Formula & Symmetry & Case & Theory & Electron effective mass [m_e] \\
\hline
Pt$_4$HfS$_4$Se$_6$ & Cm & - & r²SCAN+D3(BJ) & 0.50 \\
YInO3 & Pnma & - & vdW-DF-cx & 0.38 \\
Ti$_2$PbBaO$_6$ & Pmm2 & - & PBEsol & 0.75 \\
Sn2SiSe3S & Cm & - & HSE06 & 0.58 \\
Sn$_2$Ge$_3$SeTe$_4$ & R3m & - & LDA & 0.38 \\
HgAg$_2$GeS$_2$Te$_2$ & C2 & - & HSE12 & 0.11 \\
Bi$_2$SSeI$_2$ & Pm & sheet, layer number N = 1 & r²SCAN+rVV10 & 0.28 \\
Ca$_2$CdSbBi & Cmc2$_1$ & - & HSE06 & 0.28 \\